Simulation summary

[r2SCAN+U] BaNiO8P2 (C2/m, monoclinic): P–O nearest-neighbor distance = 1.52 Å, Ni–O nearest-neighbor distance = 1.83 Å, Ba–O nearest-neighbor distance = 2.77 Å
[r²SCAN] BaF6GaRb (P-31c, trigonal): Ga–F nearest-neighbor distance = 1.90 Å, Ba–F nearest-neighbor distance = 2.67 Å, Rb–F nearest-neighbor distance = 2.73 Å
[r2SCAN+rVV10] RbSe4Tl2U (P2/m, monoclinic): U–Se nearest-neighbor distance = 2.67 Å, Tl–Se nearest-neighbor distance = 3.12 Å, Rb–Se nearest-neighbor distance = 3.28 Å
[r²SCAN] BCa8Rh4 (Fd-3m, cubic): Rh–B nearest-neighbor distance = 2.06 Å, Ca–B nearest-neighbor distance = 2.95 Å, Ca–Rh nearest-neighbor distance = 2.98 Å
[r²SCAN] Au2Pd2Zn7 (C2/m, monoclinic): nearest-neighbour Zn–Zn distance = 2.39 Å, Pd–Zn nearest-neighbor distance = 2.58 Å, Au–Zn nearest-neighbor distance = 2.65 Å
[r2SCAN+rVV10] Cl6Ga2InY (R3, rhombohedral): Y–Cl nearest-neighbor distance = 2.63 Å, Ga–Cl nearest-neighbor distance = 2.80 Å, In–Cl nearest-neighbor distance = 3.02 Å
[r²SCAN] MnNbNi2 (P4/mmm, tetragonal): Nb–Mn nearest-neighbor distance = 2.59 Å, nearest-neighbour Ni–Ni distance = 2.59 Å
[r²SCAN] AgAu2Sr4 (Cm, monoclinic): Ag–Au nearest-neighbor distance = 2.96 Å, nearest-neighbour Au–Au distance = 3.06 Å, Sr–Au nearest-neighbor distance = 3.19 Å, Sr–Ag nearest-neighbor distance = 3.26 Å
[r²SCAN] RhSiTi (P-62m, hexagonal): Rh–Si nearest-neighbor distance = 2.39 Å, Ti–Si nearest-neighbor distance = 2.65 Å
[r2SCAN+U] FMn3O12Sr5 (P63/m, hexagonal): Mn–O nearest-neighbor distance = 1.68 Å, Sr–F nearest-neighbor distance = 2.44 Å, Sr–O nearest-neighbor distance = 2.50 Å
[r²SCAN] Mg3Pd2 (R-3, rhombohedral): Mg–Pd nearest-neighbor distance = 2.62 Å
[r2SCAN+rVV10] C7H14N4O5S (P1): H–O nearest-neighbor distance = 0.98 Å, H–N nearest-neighbor distance = 1.02 Å, C–H nearest-neighbor distance = 1.09 Å, C–N nearest-neighbor distance = 1.30 Å, C–S nearest-neighbor distance = 1.67 Å